VPt<sub>2</sub>Se<sub>6</sub> [P-3m1]
functional: rev-vdW-DF2
magnetic moment per atom: 0.14 μB per atom

Ba<sub>4</sub>Pt<sub>2</sub>AuZn [P-6m2], under biaxial strain of +1.6% in the (11-20) plane
functional: r2SCAN
density of electronic states g(E) within roughly 0.2 eV on either side of the Fermi level: 0.686 states/eV per atom
elastic strain energy: 1.336 meV per atom
⟨σ<sub>∥</sub>⟩ (tension positive): 0.378 GPa

SbAsTe3 [C2/m]
functional: HSE06+D3(BJ)
remark: doubtful: the gap is so narrow that the bands may be crossed or inverted
calculated bandgap: 0.13 eV

Sr<sub>2</sub>NiO<sub>3</sub>I [P4/nmm]
functional: PBEsol
calculated bandgap: 0.00 eV

Ta<sub>3</sub>Ir<sub>4</sub>Co [P4/mmm]
functional: MACE-MPA-0 (machine-learned potential)
atomic volume: 15.4 A^3/atom

C<sub>15</sub>H<sub>10</sub>Se<sub>2</sub> [P-1]
functional: rVV10
calculated direct band gap: 0.885 eV

AlBrI<sub>2</sub> [P-1], at p = 4 GPa
functional: PBE0
calculated direct band gap: 4.360 eV

NbRhAl5 [P4/mmm]
functional: SOGGA
density of electronic states g(E) within roughly 0.2 eV on either side of the Fermi level: 0.477 states/eV per atom
shear modulus (VRH average): 72.83 GPa
modulus of elasticity (Hill average): 185.6 GPa
C11: 228.2 GPa
C12: 78.59 GPa
C13: 91.56 GPa

K4Cd4As2BiSb [I4mm]
functional: HSE06
calculated direct band gap: 0.553 eV

Ba<sub>2</sub>HfO<sub>4</sub> [I4/mmm]
functional: PBEsol
lowest zone-centre optic mode frequency (negative when imaginary): 83.39 1/cm
mean electronic dielectric constant ε<sub>∞</sub>: 4.446
mean long-wavelength refractive index: 2.109
double refraction (n<sub>e</sub> − n<sub>o</sub>): 0.030

BaAlGeH [P3m1]
functional: PBEsol
calculated bandgap: 0.67 eV

CdZn2HgSe4 [I-4]
functional: r2SCAN
hole effective mass m<sub>h</sub>* harmonically averaged over directions: 0.233 m0

NaCl-type HgSe, initially in the B1 phase
functional: HSE12
density of electronic states g(E) within roughly 0.2 eV on either side of the Fermi level: 0.367 states/eV per atom
average electron speed at the Fermi level: 6.628 10⁵ m/s

CaFeSi<sub>2</sub> [Cmcm]
functional: PBEsol
longest Fe–neighbour distance in the first coordination sphere: 2.347 Å

RbAlBiH [R3m]
functional: MS2
calculated bandgap: 1.09 eV

Eu<sub>2</sub>MgZnAl<sub>6</sub> [C222], under biaxial strain of +3% in the (100) plane
functional: HISS
DOS spin polarization near E<sub>F</sub>: -2.08 %
largest on-site spin moment: 7.004 μB
elastic strain energy: 16.22 meV per atom
⟨σ<sub>∥</sub>⟩ (tension positive): 3.738 GPa

Mn<sub>2</sub>B [I4/mcm], at p = 8 GPa
functional: r2SCAN
relative volume variation: -2.188 %

Ga2SiO [I-42d]
functional: r2SCAN
ρ<sub>calc</sub>: 4.594 g/cm³
nearest-neighbor distance averaged over all atoms: 2.147 Å
cell parameter a: 5.030 Å
lattice parameter c: 10.49 Å
Ga-site bond length averaged over the 2 nearest neighbours: 2.075 Å

Cd<sub>2</sub>Zn<sub>2</sub>Se<sub>3</sub>Te [C2], +1% biaxial (001) strain at constant perpendicular cell length
functional: mBEEF
calculated bandgap: 1.32 eV

TlTe<sub>2</sub> [C2/m]
functional: PBEsol
remark: without LO-TO splitting
highest-frequency Γ mode without LO–TO splitting: 150 1/cm

Zn<sub>5</sub>STe<sub>4</sub> [I-4]
functional: DD-PBE0
optical absorption threshold at 10 per micron: 3.014 eV
R at 589 nm: 26.75 %
real part of the complex refractive index at 589 nm: 3.136
absorption index k at 589 nm: 0.131
real part of the complex refractive index at 193 nm: 1.995
absorption index k at 193 nm: 2.328

CrVO4-type PVO<sub>4</sub> [Cmcm], ↑↑↓↓
functional: PBEsol+U
magnetic moment per atom: 0.00 μB per atom

SrVS<sub>3</sub> [Cmc2<sub>1</sub>]
functional: r2SCAN
density of electronic states g(E) within roughly 0.2 eV on either side of the Fermi level: 0.378 states/eV per atom
DOS spin polarization near E<sub>F</sub>: 67.82 %
largest on-site spin moment: 0.927 μB

Y<sub>4</sub>Si<sub>5</sub>Ge [C2/m]
functional: PBEsol
density of electronic states g(E) within roughly 0.2 eV on either side of the Fermi level: 0.266 states/eV per atom